Computed values

rhombohedral IrAgS$_2$ [R$\bar{3}$m] | DFT-r2SCAN | ε$_{elec}$ from r2SCAN: 10.75
BiAl2Se4 [P4/nnc] | r²SCANh | calculated direct band gap: 3.18 eV | calculated band gap with SOC: 2.22 eV | D$_{calc}$: 4.93 g/cm3 | signed distance to the hull of all other phases (positive above): -49 meV/atom